DFT results

With LAK on r2SCAN geometries, we obtain for an O atom (bonded to 3 In; 3.07 Å from the defect) at interstitial H (charge -1; as H on metal; nearest metals Ga at 1.5 Å, In at 3.0 Å, Ga at 3.2 Å, Ga at 3.4 Å and Ga at 3.5 Å) in amorphous InGaZnO4 of low density (4.75 g/cm³) (remark: such values missed their lab check; a learned potential made the glass; usually not the lowest form at this charge) a ¹⁷O quadrupolar coupling constant C_Q of 4.66 MHz.